Calculated properties

Formula & Symmetry & System & Theory & Remark & Quadrupolar coupling constant of ⁹¹Zr [MHz] \\
\hline
monoclinic ZrO2 & P21/c & Nb on Zr's site next to interstitial F, charge -2, spin 1, about C1 symmetry, nucleus: Zr with 7 O at 2.03 to 2.30 Å, 3.39 Å from the atom with the most spin & PBEsol on HSE06 geometries & not checked against measurements; the sign means little, as η is near 1 & 33.0 \\
hafnium zirconium oxide HfZrO$_4$ & Pc & Al–Ta complex (Al$_{\mathrm{Zr}}$–Ta$_{\mathrm{Hf}}$), polar orthorhombic phase, Hf and Zr in alternate (001) planes, charge +1, spin 1/2, about C1 symmetry, nucleus: Zr with 7 O at 2.04 to 2.48 Å, 2.48 Å from the atom with the most spin & PBEsol on HSE06 geometries & not checked against measurements; a lower, rearranged state exists & -34.4 \\